1. trigonal Al2GaP2As (P3m1, no. 156), +2.25% biaxial strain in the (0001) plane: CHGNet 0.3.0 (machine-learned potential) atomic volume 22.0 Å3/atom